{"formula": "ordered InP₀.₅As₀.₅", "sg": "Pm", "case": "neutral P-on-In antisite (site 6 of 6), 24-atom cell, from the pure elements", "xc": "PBE", "remark": "doubtful: it includes the strain energy of another functional's geometry", "defect formation enthalpy ΔH_f [eV]": 1.78}
{"formula": "NiCo3Si8", "sg": "Cmmm", "case": "neutral Si interstitial, 24-atom cell, from the pure elements", "xc": "PBEsol", "defect formation enthalpy ΔH_f [eV]": 3.17}
{"formula": "CoAg", "sg": "R-3m", "case": "neutral Co-on-Ag antisite, 32-atom cell, Co-rich", "xc": "r2SCAN", "remark": "doubtful: it includes the strain energy of another functional's geometry", "defect formation enthalpy ΔH_f [eV]": 0.60}
{"formula": "ordered Zr₀.₅Ti₀.₅H", "sg": "Pmmm", "case": "neutral Ti vacancy, 32-atom cell, from the pure elements", "xc": "PBEsol", "defect formation enthalpy ΔH_f [eV]": 2.76}
{"formula": "barium calcium lead oxide BaCa₂PbO", "sg": "P4/mmm", "case": "neutral Pb vacancy, 30-atom cell, from the pure elements", "xc": "PBE", "defect formation enthalpy ΔH_f [eV]": 2.32}
{"formula": "tantalum niobium molybdenum phosphide TaNbMoP₃", "sg": "P3m1", "case": "neutral interstitial C, under +1% of biaxial strain in the (0001) plane, 24-atom cell, from the pure elements", "xc": "PW91", "remark": "doubtful: it includes the strain energy of another functional's geometry", "defect formation enthalpy ΔH_f [eV]": 3.56}
{"formula": "ordered Mg₀.₂Zn₀.₈O", "sg": "Cm", "case": "neutral Zn vacancy (site 1 of 4), 30-atom cell, from the pure elements", "xc": "PBEsol", "defect formation enthalpy ΔH_f [eV]": 5.67}
{"formula": "palladium gallium aluminum germanide PdGa₂Al₂Ge", "sg": "R3m", "case": "neutral Ge-on-Pd antisite, 24-atom cell, from the pure elements", "xc": "PET-OMAD-S (machine-learned potential)", "defect formation enthalpy ΔH_f [eV]": 2.26}
{"formula": "ordered Zr₀.₅Ti₀.₅SSe", "sg": "P3̄m1", "case": "neutral S-on-Se antisite, 24-atom cell, from the pure elements", "xc": "PET-MAD-S 1.6 (machine-learned potential)", "remark": "doubtful: it includes the strain energy of another functional's geometry", "defect formation enthalpy ΔH_f [eV]": -0.54}
{"formula": "iridium platinum palladium silicide IrPtPd₂Si₄", "sg": "Pm", "case": "neutral Ir vacancy, 32-atom cell, from the pure elements", "xc": "r2SCAN+rVV10", "remark": "doubtful: it includes the strain energy of another functional's geometry", "defect formation enthalpy ΔH_f [eV]": 2.67}
{"formula": "diamond cubic Si", "sg": "Fd-3m", "case": "neutral Si interstitial, 32-atom cell, from the pure elements", "xc": "MACE-MPA-0 (machine-learned potential)", "defect formation enthalpy ΔH_f [eV]": 2.94}
{"formula": "ordered Hf₀.₅Ti₀.₅N", "sg": "P6̄m2", "case": "neutral interstitial B, 36-atom cell, from the pure elements", "xc": "PBEsol", "defect formation enthalpy ΔH_f [eV]": 4.43}
{"formula": "M'-TaYO₄", "sg": "P2/c", "case": "neutral Ta self-interstitial, 24-atom cell, from the pure elements", "xc": "PBE", "defect formation enthalpy ΔH_f [eV]": 4.62}
{"formula": "PbSnS2", "sg": "Amm2", "case": "neutral Sn-on-S antisite (5-fold site), 24-atom cell, from the pure elements", "xc": "LDA", "defect formation enthalpy ΔH_f [eV]": 2.53}
{"formula": "delta-TiN", "case": "neutral N self-interstitial, 32-atom cell, N-rich", "xc": "PBE", "defect formation enthalpy ΔH_f [eV]": 4.75}
{"formula": "L12 Rh₃Ti", "case": "neutral Rh vacancy, 32-atom cell, Ti-rich", "xc": "PBE", "remark": "doubtful: it includes the strain energy of another functional's geometry", "defect formation enthalpy ΔH_f [eV]": 1.69}
{"formula": "lanthanum aluminum oxide LaAlO₃", "sg": "Imma", "case": "neutral O vacancy (site 1 of 2), 40-atom cell, from the pure elements", "xc": "PBEsol", "remark": "doubtful: it includes the strain energy of another functional's geometry", "defect formation enthalpy ΔH_f [eV]": 6.36}
{"formula": "LiAg₂Al intermetallic", "sg": "Fm3̄m", "case": "neutral Ag vacancy, 32-atom cell, from the pure elements", "xc": "PET-OMat-S (machine-learned potential)", "defect formation enthalpy ΔH_f [eV]": 0.93}
{"formula": "sodium manganese arsenide NaMnAs", "sg": "P4/nmm", "case": "neutral Na vacancy, 24-atom cell, from the pure elements", "xc": "MACE-MPA-0 (machine-learned potential)", "defect formation enthalpy ΔH_f [eV]": 0.79}
{"formula": "NbW₂Mo₂ intermetallic", "sg": "I4mm", "case": "neutral W vacancy (8-fold site), 25-atom cell, from the pure elements", "xc": "MACE-MPA-0 (machine-learned potential)", "defect formation enthalpy ΔH_f [eV]": 3.57}
{"formula": "SnSiGe2", "sg": "P3m1", "case": "neutral Sn vacancy (site 3 of 3), 36-atom cell, from the pure elements", "xc": "MACE-MPA-0 (machine-learned potential)", "defect formation enthalpy ΔH_f [eV]": 1.39}
{"formula": "ordered Si₀.₅Ge₀.₃₇₅Sn₀.₁₂₅", "sg": "P3m1", "case": "neutral Si vacancy (next to 4 Si), 32-atom cell, from the pure elements", "xc": "r2SCAN", "defect formation enthalpy ΔH_f [eV]": 2.79}
{"formula": "GeSi₁₃", "sg": "R3m", "case": "neutral Si vacancy (site 9 of 13), 42-atom cell, Si-rich", "xc": "WC", "remark": "doubtful: it includes the strain energy of another functional's geometry", "defect formation enthalpy ΔH_f [eV]": 3.38}
{"formula": "HfSiC₂", "sg": "R3m", "case": "neutral C vacancy (next to 3 Hf and 1 Si), 28-atom cell, from the pure elements", "xc": "LDA", "remark": "doubtful: it includes the strain energy of another functional's geometry", "defect formation enthalpy ΔH_f [eV]": 1.41}